Compound, System, Method, Remark, Energy change on moving the solute from a substitutional site in bulk Mo to the most stable segregation site [eV]
bcc Mo Σ5 (210)[001] symmetrical tilt grain boundary with La impurity, one segregated atom for every 0.89 nm² of boundary, r2SCAN, this method missed its lab check, -2.09